{"compound": "aqueous cleavage of the Ti-N bond of Ti(OOH)(OH)2-NHTi(OH)3 (a cluster model of titanium nitride in peroxide) by H2O2 (keeping its O-O bond)", "system": "3 additional explicit water molecules, 1 M etchant, pathway in which the metal first binds the incoming group", "method": "LC-ωPBE-D3(BJ)/SMD//B3LYP-D4", "remark": "this method missed its lab check; in ωB97M-V/SMD it lies below a neighboring minimum, so is no barrier from that side; includes the metal's uptake of water; the metal may hold too few waters; forms with a further bridge, which can be much lower, were left out", "ΔG‡(TS2, H transfer) measured from the separated reactants at 25 °C [kJ mol⁻¹]": 2.4}
{"compound": "Si–O bond-breaking step in the wet etching of SiO2 (modeled by the Si(OSiH3)2(OH)-OH cluster) by aqueous HF with H3PO4", "system": "3 additional explicit water molecules, 1 M preassociated etchant, associative pathway", "method": "PBE0-D3(BJ)/SMD//B3LYP-D4", "remark": "this method missed its lab check; in ωB97M-V/SMD it lies below a neighboring minimum, so is no barrier from that side", "ΔG‡(TS2, H transfer) measured from the separated reactants at 25 °C [kJ mol⁻¹]": 28.6}
{"compound": "H3PO4-assisted hydrolysis of the Si-O bond in the SiH(CH3)2-OSiH3 cluster model of a silylated oxide or low-k film, in aqueous solution", "system": "plus 3 explicit H2O, etchant conc. 1 M, proceeding associatively", "method": "ωB97M-V/SMD//B3LYP-D4", "remark": "this method missed its lab check; in ωB97M-V/SMD it lies below a neighboring minimum, so is no barrier from that side", "relative Gibbs energy of TS2 (Si-O cleavage and H transfer, 25 °C, separated reactants = 0) [kJ mol⁻¹]": 91.3}
{"compound": "OH⁻/N(CH3)4⁺ etching of the Ge-H bond of GeH3-H in water", "system": "3 additional explicit water molecules, 1 M preassociated etchant, associative pathway", "method": "r2SCAN-D4/SMD//B3LYP-D4", "remark": "this method missed its lab check; no saddle was found, so a constrained structure stands in for it", "Gibbs free energy of TS2 (Ge–H bond cleavage) relative to the separated reactants at 25 °C [kJ mol⁻¹]": 114.7}
{"compound": "the aqueous cleavage of the Si-C bond of Si(OH)-CH2 at a corner of the cage Si4(CH2)6, whose other corners bear H (a cluster model of SiC) by water", "system": "3 further explicit waters, in pure water, dissociative path", "method": "LC-ωPBE-D3(BJ)/SMD//B3LYP-D4", "remark": "this method missed its lab check; no saddle was found, so a constrained structure stands in for it", "ΔG of TS2 vs. separated reactants (Si–O formation, 25 °C) [kJ mol⁻¹]": 118.0}
{"compound": "reaction SiH(SiH3)2-SiH3 + F⁻ (Si-Si cleavage, aqueous, Si cluster model)", "system": "plus 4 explicit H2O, etchant conc. 1 M, proceeding associatively", "method": "ωB97M-V/C-PCM//B3LYP-D4", "remark": "this method missed its lab check; no saddle was found, so a constrained structure stands in for it", "Gibbs energy change from the separated reactants to transition state 2 (Si–Si bond scission) at 25 °C [kJ mol⁻¹]": 98.9, "TS3 free energy referenced to the free reactants (Si-O bond making, 25 °C) [kJ mol⁻¹]": 103.7}
{"compound": "the aqueous cleavage of the Si-Si bond of Si(SiH3)(SnH3)(OH)-SiH3 (a cluster model of SiGeSn) by HF2⁻", "system": "3 further explicit waters, etchant at 1 mol/L, associative path", "method": "r2SCAN-D4/SMD//B3LYP-D4", "remark": "this method missed its lab check; no saddle was found, so a constrained structure stands in for it", "Gibbs energy change from the separated reactants to transition state 2 (Si–Si bond scission) at 25 °C [kJ mol⁻¹]": 70.3}
{"compound": "Si-H bond oxidation by HO2⁻ in water (Si cluster model Si(SiH3)3-H)", "system": "explicit solvation by 4 extra waters, 1 molar etchant, oxidation in more than one elementary step", "method": "ωB97M-V/SMD//B3LYP-D4", "remark": "this method missed its lab check; probably too high, as this functional overestimates saddles with a long O-O bond", "G_rel of TS2 (H–O formation, Si–H and O–O scission, 25 °C, zero at isolated reactants) [kJ mol⁻¹]": 96.7}
{"compound": "aqueous-phase Si–Cl bond breaking by F⁻ attack on a Si(SiH3)3–Cl cluster representing silicon after halogen etching", "system": "plus 6 explicit H2O, etchant conc. 1 M, proceeding associatively", "method": "ωB97M-V/C-PCM//B3LYP-D4", "remark": "this method missed its lab check; no saddle was found, so a constrained structure stands in for it", "Gibbs free energy of TS2 (Si–Cl bond cleavage) relative to the separated reactants at 25 °C [kJ mol⁻¹]": -31.9}
{"compound": "N(CH3)4⁺-assisted Si–Ge cleavage by aqueous OH⁻ in the Si(GeH3)3-GeH3 model of SiGe", "system": "3 additional explicit water molecules, 1 M preassociated etchant, associative pathway", "method": "LC-ωPBE-D3(BJ)/SMD//B3LYP-D4", "remark": "this method missed its lab check; no saddle was found, so a constrained structure stands in for it", "Gibbs free energy of TS2 (Si–Ge bond cleavage) relative to the separated reactants at 25 °C [kJ mol⁻¹]": 63.4}
{"compound": "aqueous oxidation of the Si-Si bond of SiH3-SiH3 (a cluster model of silicon) by H2O2 with HCl", "system": "3 extra explicit H2O, preassociated etchant at 1 mol/L, multistep oxidation", "method": "LC-ωPBE-D3(BJ)/SMD//B3LYP-D4", "remark": "this method missed its lab check; in ωB97M-V/SMD it lies below a neighboring minimum, so is no barrier from that side", "TS2 free energy at 25 °C referenced to infinitely separated reactants (Si-O bond making, Si-Si and O-O bond breaking) [kJ mol⁻¹]": 146.1}
{"compound": "strained SiO2 etching by H2F3⁻(aq) (ring cluster Si(OH)2O(SiH2O), Si-O bond broken at Si(OH)2-O)", "system": "plus 3 explicit H2O, etchant conc. 1 M, proceeding associatively", "method": "ωB97M-V/SMD//B3LYP-D4", "remark": "this method missed its lab check; in ωB97M-V/SMD it lies below a neighboring minimum, so is no barrier from that side", "relative Gibbs energy of TS2 (Si-O cleavage and H transfer, 25 °C, separated reactants = 0) [kJ mol⁻¹]": -29.9}
{"compound": "reaction of the NH2O⁻ anion with Si(GeH3)3–GeH3 (model compound for SiGe) that cleaves the Si–Ge linkage in water", "system": "plus 3 explicit H2O, etchant conc. 1 M, proceeding associatively", "method": "ωB97M-V/C-PCM//B3LYP-D4", "remark": "this method missed its lab check; no saddle was found, so a constrained structure stands in for it", "Gibbs free energy of TS2 (Si–Ge bond cleavage) relative to the separated reactants at 25 °C [kJ mol⁻¹]": 33.8}
{"compound": "H3PO4-assisted hydrolysis of the Si–O bond in Si(CH3)3-OH (a low-k organosilicate cluster model) in aqueous solution", "system": "plus 3 explicit H2O, etchant conc. 1 M, proceeding associatively", "method": "ωB97M-V/SMD//B3LYP-D4", "remark": "this method missed its lab check; in ωB97M-V/SMD it lies below a neighboring minimum, so is no barrier from that side", "relative Gibbs energy of TS2 (Si-O cleavage and H transfer, 25 °C, separated reactants = 0) [kJ mol⁻¹]": 75.9}
{"compound": "silicon nitride wet-etch step in which water, aided by NH3, cleaves the Si-N bond of the model cluster Si(NHSiH3)(NH2)2-NHSiH3 in aqueous solution", "system": "plus 3 explicit H2O, etchant conc. 1 M, proceeding associatively", "method": "ωB97M-V/SMD//B3LYP-D4", "remark": "this method missed its lab check; in ωB97M-V/SMD it lies below a neighboring minimum, so is no barrier from that side", "ΔG(TS2, 2 H transfers) vs. separated reactants at 25 °C [kJ mol⁻¹]": 64.1, "TS4 Gibbs energy ΔG referenced to the separate reactants at 25 °C (Si–N bond rupture) [kJ mol⁻¹]": 35.0}
{"compound": "the aqueous cleavage of the B-O bond of B(OH)2-OSi(OH)3 (a cluster model of borosilicate glass) by acid hydrolysis with H3O⁺", "system": "6 further explicit waters, etchant at 1 mol/L, associative path", "method": "PBE0-D3(BJ)/SMD//B3LYP-D4", "remark": "this method missed its lab check; in ωB97M-V/SMD it lies below a neighboring minimum, so is no barrier from that side; probably too high, as the hydronium must stay beside the bond", "ΔG(TS2, 2 H transfers) vs. separated reactants at 25 °C [kJ mol⁻¹]": 45.5, "Gibbs energy ΔG at 25 °C of transition state 3 (boron–oxygen bond cleavage accompanied by hydrogen transfer) referenced to infinitely separated reactants [kJ mol⁻¹]": 47.7}
{"compound": "aqueous cleavage of the Si-Ge bond of SiH-Ge at a corner of a ten-atom cage cut from silicon and capped with H, as on a (111) face, with Si elsewhere (a cluster model of SiGe) by F⁻", "system": "plus 3 explicit H2O, etchant conc. 1 M, proceeding associatively", "method": "PBE0-D3(BJ)/SMD//B3LYP-D4", "remark": "this method missed its lab check; no saddle was found, so a constrained structure stands in for it", "Gibbs free energy of TS2 (Si–Ge bond cleavage) relative to the separated reactants at 25 °C [kJ mol⁻¹]": 92.1, "TS3 free energy referenced to the free reactants (Si-O bond making, 25 °C) [kJ mol⁻¹]": 95.2}
{"compound": "the aqueous cleavage of the Si-N bond of Si(NHSiH3)2(NH2)-NHSiH3 (a cluster model of silicon nitride) by HF2⁻", "system": "3 further explicit waters, etchant at 1 mol/L, associative path", "method": "ωB97M-V/SMD//B3LYP-D4", "remark": "this method missed its lab check; in ωB97M-V/SMD it lies below a neighboring minimum, so is no barrier from that side", "ΔG(TS2, 2 H transfers) vs. separated reactants at 25 °C [kJ mol⁻¹]": 43.1}
{"compound": "hydrolytic Ge–O scission in aqueous acid (H3O⁺) of the Ge(OH)3-OSiH3 cluster representing the oxide of SiGe", "system": "plus 6 explicit H2O, etchant conc. 1 M, proceeding associatively", "method": "ωB97M-V/C-PCM//B3LYP-D4", "remark": "this method missed its lab check; in ωB97M-V/SMD it lies below a neighboring minimum, so is no barrier from that side; probably too high, as the hydronium must stay beside the bond", "ΔG(TS2, 2 H transfers) vs. separated reactants at 25 °C [kJ mol⁻¹]": 46.3}
{"compound": "hydrolytic cleavage of the gallium–antimony bond of the GaSb model compound GaCl2(H2O)-SbH2 by H2O in an aqueous medium", "system": "hydrolysis in pure water, 3 additional explicit water molecules", "method": "LC-ωPBE-D3(BJ)/SMD//B3LYP-D4", "remark": "this method missed its lab check; no saddle was found, so a constrained structure stands in for it; includes the metal's uptake of water; the metal may hold too few waters", "Gibbs free energy of TS2 (Ga–Sb bond cleavage) relative to the separated reactants at 25 °C [kJ mol⁻¹]": 56.4}
{"compound": "HF-induced Si–Si bond breaking in water at a SiH2-Si edge position of the H-passivated Si10 cage mimicking Si(100)", "system": "plus 3 explicit H2O, etchant conc. 1 M, proceeding associatively", "method": "LC-ωPBE-D3(BJ)/SMD//B3LYP-D4", "remark": "this method missed its lab check; no saddle was found, so a constrained structure stands in for it", "Gibbs energy change from the separated reactants to transition state 2 (Si–Si bond scission) at 25 °C [kJ mol⁻¹]": 108.0}
{"compound": "HF2⁻-mediated Y–O bond cleavage in the Y(OH)2(H2O)-OSi(OH)3 cluster model of yttrium silicate in aqueous solution", "system": "3 additional explicit water molecules, 1 M etchant, pathway in which the metal first binds the incoming group", "method": "r2SCAN-D4/SMD//B3LYP-D4", "remark": "this method missed its lab check; includes the metal's uptake of water; the metal may hold too few waters; forms with a further bridge, which can be much lower, were left out", "ΔG of TS2 vs. separated reactants (Y–F formation, 25 °C) [kJ mol⁻¹]": -85.6, "G_rel of the 3rd TS (Y-O bond-breaking step, T = 25 °C, zero at isolated reactants) [kJ mol⁻¹]": -85.9}
{"compound": "water-induced splitting of the Si–N linkage of SiF3-NHSi(NH2)3 (a molecular model of silicon nitride) in aqueous media", "system": "+3 explicit H2O, pure H2O, associative", "method": "LC-ωPBE-D3(BJ)/SMD//B3LYP-D4", "remark": "this method missed its lab check; in ωB97M-V/SMD it lies below a neighboring minimum, so is no barrier from that side", "ΔG‡(TS2, H transfer) measured from the separated reactants at 25 °C [kJ mol⁻¹]": 3.1}
{"compound": "reaction of the HF2⁻ anion with Ge(OH)F2–SiH3 (model compound for SiGe) that cleaves the Ge–Si linkage in water", "system": "plus 3 explicit H2O, etchant conc. 1 M, proceeding associatively", "method": "ωB97M-V/SMD//B3LYP-D4", "remark": "this method missed its lab check; in ωB97M-V/SMD it lies below a neighboring minimum, so is no barrier from that side", "Gibbs free energy of TS2 (Ge–F bond formation with H transfer) relative to the separated reactants at 25 °C [kJ mol⁻¹]": 35.0}